First-principles data

We ran PBE0-D3(BJ)//ωB97X-D3(BJ) on ion-pair production in the gas phase (e + GeH2(NH2) → GeH(NH2)⁺ + H⁻ + e) (remark: not checked against measurements) and found that its thermochemical reaction threshold ΔE(0 K) is 9.77 eV.

We ran CCSD(T)//ωB97X-D3(BJ) on the gas-phase dissociative electron attachment e⁻ + dmbd → CH3C(CH2)C(CH2)2 + H⁻ (parent molecule: 2,3-dimethyl-1,3-butadiene) (remark: not checked against measurements) and found that its thermochemical reaction threshold ΔE(0 K) is 3.14 eV.

We ran B2GP-PLYP-D3(BJ)//ωB97X-D3(BJ) on the gas-phase dissociative electron attachment e⁻ + Mo(EtCp)(CO)2(NO) → Mo(CO)2(NO)⁻ + EtCp (remark: not checked against measurements) and found that its thermochemical reaction threshold ΔE(0 K) is 3.56 eV.

We ran ωB97M-V//ωB97X-D3(BJ) on the gas-phase ion-pair formation e⁻ + GeH(vinyl) → GeH⁺ + C2H3⁻ + e⁻ (remark: not checked against measurements) and found that its thermochemical reaction threshold ΔE(0 K) is 10.13 eV.

When the gas-phase dissociative ionization e⁻ + GeH3(vinyl) → GeH2(vinyl) + H⁺ + 2 e⁻ is calculated with CCSD(T)//ωB97X-D3(BJ) (remark: not checked against measurements), the thermochemical reaction threshold ΔE(0 K) is 17.14 eV.

When ion-pair production in the gas phase (e + SOCl2 → SOCl⁺ + Cl⁻ + e) is calculated with r2SCAN-D4//ωB97X-D3(BJ) (remark: not checked against measurements), the thermochemical reaction threshold ΔE(0 K) is 8.28 eV.

We ran ωB97M-V//ωB97X-D3(BJ) on the gas-phase dissociative ionization e⁻ + InHEt2 → InEt2 + H⁺ + 2 e⁻ (remark: not checked against measurements) and found that its thermochemical reaction threshold ΔE(0 K) is 16.48 eV.

We ran B2GP-PLYP-D3(BJ)//ωB97X-D3(BJ) on the gas-phase dissociative electron attachment e⁻ + ZnH(iPr) → Zn(iPr) + H⁻ (remark: not checked against measurements) and found that its thermochemical reaction threshold ΔE(0 K) is 2.63 eV.

We ran ωB97M-V//ωB97X-D3(BJ) on the process e⁻ + HfCl(NH2)3 → HfCl(NH2)2⁻ + NH2 (DEA, gas phase) (remark: not checked against measurements) and found that its thermochemical reaction threshold ΔE(0 K) is 4.11 eV.

We ran ωB97M-V//ωB97X-D3(BJ) on the gas-phase dissociative electron attachment e⁻ + Te(iPr)Cl → TeCl + iPr⁻ (remark: not checked against measurements) and found that its thermochemical reaction threshold ΔE(0 K) is 2.37 eV.

When electron ionization of gaseous RuH2(CO)3 with neutral loss of RuH2(CO)2 to leave CO⁺ and 2 free electrons is calculated with CCSD(T)//ωB97X-D3(BJ) (remark: not checked against measurements), the thermochemical reaction threshold ΔE(0 K) is 15.55 eV.

We ran r2SCAN-D4//ωB97X-D3(BJ) on Zn(CF3)⁺ formation from gas-phase ZnH(CF3) (e⁻ + ZnH(CF3) → Zn(CF3)⁺ + H + 2e⁻) (remark: not checked against measurements) and found that its thermochemical reaction threshold ΔE(0 K) is 11.49 eV.

We ran r2SCAN-D4//ωB97X-D3(BJ) on the gas-phase ion-pair formation e⁻ + GeH3(CF3) → GeH3⁺ + CF3⁻ + e⁻ (remark: not checked against measurements) and found that its thermochemical reaction threshold ΔE(0 K) is 9.67 eV.

When the gas-phase ion-pair formation e⁻ + MeSO3H → SO2(OH)⁻ + CH3⁺ + e⁻ (parent molecule: methanesulfonic acid) is calculated with CCSD(T)//ωB97X-D3(BJ) (remark: not checked against measurements), the thermochemical reaction threshold ΔE(0 K) is 9.84 eV.

When the gas-phase ion-pair formation e⁻ + ScCl2(NEtMe) → ScCl2⁻ + NEtMe⁺ (rearranged) + e⁻ is calculated with ωB97M-V//ωB97X-D3(BJ) (remark: not checked against measurements), the thermochemical reaction threshold ΔE(0 K) is 7.40 eV.

When the gas-phase dissociative ionization e⁻ + Pd(hfac) → Pd + hfac⁺ (rearranged) + 2 e⁻ (hfac: hexafluoroacetylacetonato) is calculated with PBE0-D3(BJ)//ωB97X-D3(BJ) (remark: not checked against measurements), the thermochemical reaction threshold ΔE(0 K) is 13.07 eV.

When the gas-phase dissociative ionization e⁻ + CoCl2(tmeda) → CoCl(tmeda) + Cl⁺ + 2 e⁻ (tmeda: tetramethylethylenediamine) is calculated with ωB97M-V//ωB97X-D3(BJ) (remark: not checked against measurements), the thermochemical reaction threshold ΔE(0 K) is 17.28 eV.

We ran ωB97M-V//ωB97X-D3(BJ) on the gas-phase dissociative ionization e⁻ + BH2(OMe) → BH2⁺ + OCH3 + 2 e⁻ (remark: not checked against measurements) and found that its thermochemical reaction threshold ΔE(0 K) is 14.17 eV.

We ran PBE0-D3(BJ)//ωB97X-D3(BJ) on the gas-phase dissociative electron attachment e⁻ + CHI → CH⁻ + I (remark: not checked against measurements; a ground state's spin is unsure) and found that its thermochemical reaction threshold ΔE(0 K) is 1.42 eV.

We ran ωB97M-V//ωB97X-D3(BJ) on the gas-phase dissociative electron attachment e⁻ + Mg(NMe2) → Mg + NMe2⁻ (remark: not checked against measurements) and found that its thermochemical reaction threshold ΔE(0 K) is 0.56 eV.

We ran r2SCAN-D4//ωB97X-D3(BJ) on the gas-phase dissociative ionization e⁻ + TiH(NHMe)3 → TiH(NHMe)2 + NHMe⁺ (rearranged) + 2 e⁻ (remark: not checked against measurements) and found that its thermochemical reaction threshold ΔE(0 K) is 9.81 eV.

When the gas-phase dissociative ionization e⁻ + Rh(hfac)(CO) → Rh(hfac)⁺ + CO + 2 e⁻ (hfac: hexafluoroacetylacetonato) is calculated with ωB97M-V//ωB97X-D3(BJ) (remark: not checked against measurements), the thermochemical reaction threshold ΔE(0 K) is 10.02 eV.

When the gas-phase dissociative ionization e⁻ + InF3(NHMe2) → InF3 + HNMe2⁺ + 2 e⁻ is calculated with B2GP-PLYP-D3(BJ)//ωB97X-D3(BJ) (remark: not checked against measurements), the thermochemical reaction threshold ΔE(0 K) is 9.91 eV.

When the gas-phase dissociative ionization e⁻ + GeH2MeCl → GeH2Me + Cl⁺ + 2 e⁻ is calculated with r2SCAN-D4//ωB97X-D3(BJ) (remark: not checked against measurements), the thermochemical reaction threshold ΔE(0 K) is 17.22 eV.